1. ZrTaCo (Fmmm): DFT (LDA) (remark: doubtful: it includes the strain energy of another functional's geometry) formation energy -0.27 eV/atom
2. TaCoPtAl (Pmma): MACE-MPA-0 (machine-learned potential) volume 14.4 Å³/atom
3. Zr<sub>2</sub>Cu<sub>2</sub>SiGeP<sub>2</sub> (P2<sub>1</sub>/m), superlattice, 2/2 stacking: MS0 density of states within about 0.4 eV of the Fermi level 0.173 states/eV per atom
4. Ag<sub>2</sub>SnAsP (P2/m), superlattice, 1/1 stacking: DFT (r2SCAN) (remark: doubtful: the k-mesh, or the interpolation on it, may be too coarse) density of states within about 0.4 eV of the Fermi level 0.367 states/eV per atom
5. Hf<sub>2</sub>CTe (R3m): r2SCAN+SOC density of states within about 0.4 eV of the Fermi level 0.170 states/eV per atom
6. Al2Ga2Se3STe2 (Pm), 2 + 2 superlattice: hybrid DFT (HSE06) volume 28.3 Å³/atom
7. FeNiZn4CdAg (Pmmm), 1 + 1 superlattice: PBEsol+SOC calculated band gap 0.00 eV
8. MgCo2Zn3Sn2 (P3m1): vdW-DF2 (remark: doubtful: it includes the strain energy of another functional's geometry) formation energy 0.13 eV/atom
9. TaSe2, sheet, two layers, parallel, Se over a deeper Se: DFT (LDA) work function 4.98 eV
10. Pb<sub>4</sub>Cd<sub>2</sub>Se<sub>3</sub>S<sub>3</sub> (Pmmn), superlattice, 2/2 stacking: PET-OMAD-S (machine-learned potential) volume 25.0 Å³/atom
11. CsAlAsH (P3m1): PET-MAD-S 1.6 (machine-learned potential) bulk modulus 36 GPa
12. Ni2Pd2Au (Pmmm), 1 + 1 superlattice: rVV10 magnetic moment 0.38 μB/atom